DFT results

Compound	System	Theory	Remark	Relative energy (polar Pca2_1 film = 0) [meV per formula unit]
orthorhombic antipolar Hf₀.₅Zr₀.₅O₂ (space group No. 61, Pbca) containing barium on 3.12% of its cation sites and charge-balancing oxygen vacancies on 1.56% of its O sites	in-plane lattice fixed to the polar phase's (111) plane at +2% biaxial strain, most stable orientation of this phase, one Zr₁₆Hf₁₅BaO₆₃ special quasirandom structure	DFT (PBEsol)	not checked against measurements	-3.4